Simulation summary

Calculations on an ultrathin sheet of aluminum trichloride (AlCl3) (+2% equibiaxial in-plane strain) with PBE yield an E_vac − E_CBM of 2.76 eV.
With PBEsol, we obtain for an ultrathin sheet of Sn3MgO4 (remark: doubtful) an E_vac − E_CBM of 2.82 eV.
With r2SCAN, we obtain for a sheet of TiSn3S8 (on the lattice of ZrSn3S8) an E_vac − E_CBM of 6.03 eV.
Calculations on an ultrathin sheet of chromium(III) oxide chloride (CrOCl) with HSE06 yield an E_vac − E_CBM of 4.23 eV.